DFT results

formula	symmetry	system	method	lowest zone-center optical phonon frequency (negative if imaginary) [1/cm]
AlCu	P4/mmm, no. 123	-	GGA-PBEsol	233.6
tetragonal BaTiO$_{3}$	P4mm, no. 99	+3% (100) biaxial strain, out-of-plane dimension fixed	GGA-PBEsol	-243.7
TiTa$_{5}$Al$_{2}$C$_{4}$	P3m1, no. 156	-	PET-MAD-S 1.6 (machine-learned potential)	49.93
SnGe$_{3}$Se$_{2}$Te$_{2}$	C2/m, no. 12	-	MACE-MPA-0 (machine-learned potential)	-66.66